HISS predicts that an Al vacancy near the interface of SiO2 on the polar faces of Al0.25Ga0.75N (5.9 Å into the Al0.25Ga0.75N from interface 1, the metal face, (0001), of Al0.25Ga0.75N against SiO2, at a site bonded to 4 N, Fermi level at the VBM of Al0.25Ga0.75N, against fcc Al) (remark: one site in one model; the defect moves or rebonds away from this site; not converged with the cell's size; a hybrid's energy for a metal is a doubtful reference; not checked against measurements) has a formation energy (charge +2) of 7.36 eV.
ωB97X-D3(BJ) predicts that the oxidative addition reaction Pt(CH3)2 + SiHCl3 → PtH(SiCl3)(CH3)2 in the gas phase (remark: a species has a lower, rearranged form; the bond is only partly broken in the product) has a reaction entropy at 298 K and 1 bar of -159.5 J/(mol K) and a zero-point contribution to the reaction enthalpy of 4.5 kJ/mol.
B3LYP-D4/C-PCM gives the reaction of SiH3–GeH3 (model compound for SiGe) with HF and the H3O⁺ ion that cleaves the Si–Ge linkage in water (3 extra explicit H2O, [preassociated etchant] = 1 M, direct route, no adduct) (remark: this method missed its lab check; ωB97M-V's barriers for Ge and SiGe are far above those from measured etch rates) a Gibbs energy rise at 25 °C (between the two points that set ωB97M-V's barrier) of 136.0 kJ/mol.
r2SCAN molecular dynamics predicts that the recoil ejection of Br from the surface of hydroxylated α-Al2O3(0001), with 15.3 bridging OH per nm², then modified (OH replaced by Br: 0.7 per nm²) (single recoil event of 5.596 eV, outermost Br knocked outward at 0° to the surface normal, 1 Br-Al bond to the substrate, 1.37 nm² supercell at 0 K) has a rise of the Br (at 14.8 fs) of 0.54 Å, a rise of the Br (at 28.3 fs) of 1.02 Å, a rise of the Br (at 43.3 fs) of 1.53 Å, a rise of the Br (at 58.3 fs) of 2.02 Å and a rise of the Br (at 74.8 fs) of 2.53 Å.
rev-vdW-DF2 predicts that the reaction Ti(CH3CH(CH3)O)4* + H* → Ti(CH3CH(CH3)O)3* + CH3CH(CH3)OH* on Si/Ti-terminated C54-TiSi2(131) (axes a < b < c) (remark: this method missed its lab check; the saddle is only one stage's, and another may be higher; DFT didn't follow the whole path) has an activation barrier from the separately adsorbed reactants of 1.45 eV.
DD-r2SCAN + one-dimensional multiphonon theory with HSE06 coupling predicts that an oxygen–hafnium divacancy (V_O–V_Hf) in monoclinic HfO2 (3-fold Hf-coordinated O site, mean distance 2.08 Å, total magnetic moment 1 μB for q = -1 and 0 μB for q = -2) (remark: one charge is never the lowest (negative U); the carrier changes its orbital on the way; the host also self-traps holes; from an extrapolated curve; near or past the s-wave limit, so it only shows fast capture; such values missed their lab check badly, and real capture can be far faster) has a direct multiphonon capture cross-section at 300 K (hole capture at charge -2) of 1.2e-13 cm².
rev-vdW-DF2//r2SCAN+rVV10 predicts that the reaction In(OiPr)* + F* + iPrOH(g) → In(OiPr)2* + HF(g) at a top In atom (originally bonded to 6 F) on (01-12) InF3 (1.17 nm² supercell) (remark: not checked against measurements; a state may be metastable) has a reaction energy of the ligand's uptake of 0.28 eV.
harmonic transition-state theory on r2SCAN+rVV10//rev-vdW-DF2 gives HCOOH* dissociation to COOH* + H* on Cl/Mo(321) with 7.2 Cl atoms/nm² (supercell area of 1.11 nm²) (remark: the same calculation in rev-vdW-DF2 missed its lab check on clean surfaces' barriers; the layer rearranges into a higher form than its reference, and a lower one may exist; the barrier may be too high, as the path starts above the reactants' lowest state) a log10 of the forward rate constant in s⁻¹ (200 °C) of 6.1, a log10 of the forward rate constant in s⁻¹ (300 °C) of 7.3 and a log10 of the forward rate constant in s⁻¹ (400 °C) of 8.1.